[r2SCAN on HSE06 geometries] GaP, Cd_Ga–Zn_Ga pair, charge -1, spin 1/2, about Cs symmetry, nucleus: P with 4 Ga at 2.35 to 2.37 Å, 3.73 Å from the atom with the most spin, mean of 2 alike (remark: the isotropic part lacks core polarization): A_iso(³¹P) = 17.5 MHz, ³¹P anisotropic hyperfine coupling constant b (A∥ = a + 2b) = 10.9 MHz